First-principles data

[PBE0] K5PdO2I (space group P4/mmm), neutral O vacancy, 36-atom cell (remark: doubtful): computed largest gap near E_F = 1.224 eV, computed occupied-unoccupied gap = 1.224 eV